Computed values

Calculations on a CuPt2B(100) slab (#62) with DFT-r2SCAN yield a surface energy of 1.49 J/m2. With DFT-r2SCAN, we obtain for a Ti8P9(0001) slab (#194) a surface energy of 1.15 J/m2. With DFT-r2SCAN, we obtain for a MoSb2S(001) slab (#11) (remark: perhaps lowered by a distortion) a surface energy of 0.45 J/m2. Calculations on a SnThTe3(101) slab (#62) with r2SCAN+rVV10 yield a surface energy of 0.19 J/m2. With DFT-PBEsol, we obtain for a SnCa(101) slab (#63) a surface energy of 0.65 J/m2. With DFT-r2SCAN, we obtain for a Cr2PtO6(111) slab (#136) a surface energy of 1.50 J/m2. With DFT-r2SCAN, we obtain for a SnBeCu2S4(123) slab (#82) (remark: may be polar) a surface energy of 0.58 J/m2. With DFT-r2SCAN, we obtain for the (0001) surface of Ge4Si4B9As8N9 (P3m1) a surface energy of 0.03 J/m2. Calculations on a TaSc4C4(010) slab (#12) with DFT-r2SCAN yield a surface energy of 1.64 J/m2. With DFT-r2SCAN, we obtain for a Pd5NiTi2(010) slab (#63) (no spin) a surface energy of 1.97 J/m2. Calculations on an ordered W0.5Mo0.5O3(001) slab (#2) with r2SCAN+U+rVV10 yield a surface energy of 0.48 J/m2. With DFT-r2SCAN, we obtain for a CrGaO3(01-12) slab (#161) (remark: may be polar) a surface energy of 1.62 J/m2. Calculations on a Ti2BN(113) slab (#11) with DFT-r2SCAN yield a surface energy of 2.11 J/m2. Calculations on the (-122) surface of Tl4SiCS6 (P-1) with r2SCAN+rVV10 yield a surface energy of 0.29 J/m2. Calculations on the (111) surface of MgTiPt2 (Fm-3m) with DFT-PBEsol yield a surface energy of 1.60 J/m2. Calculations on a Ti7Ge16WO48(1-10) slab (#1) with DFT-r2SCAN yield a surface energy of 0.71 J/m2.